DFT results

When an O atom (in ClH2OSi; bonded to H and Si; accepting an H bond from O, donating an H bond to O) of the adsorbed product of the step O-SiHCl2* + H2O → O-SiHCl(OH)* + HCl (earlier: SiHCl3 binds at O-H and loses Cl as HCl) on α-cristobalite SiO2(101) surface with 4.9 single silanol groups per nm² (adsorption density 0.61 nm⁻²) is calculated with r2SCAN+rVV10 (remark: the product may have lower forms), the r(O-H) is 0.98 Å, the r(O-Si) is 1.63 Å, the accepted H-bond length (H···acceptor, O donor) is 1.86 Å, the H···A contact length of the donated hydrogen bond (A = O) is 1.88 Å and the vertical distance above the highest heavy atom of the adsorbate-free surface is 1.1 Å.